First-principles data

1. monoclinic WO$_3$ (P2$_1$/c), at 4 GPa: DFT-PBE CBM effective mass 0.54 m0; vs experiment: WO3 (P21/c) at ambient pressure: electron mass = 0.9 m_e (298 K, approximate value)
2. Sc$_2$Al$_3$In$_3$O$_{12}$ (R3): DFT-PBEsol CBM effective mass 0.34 m0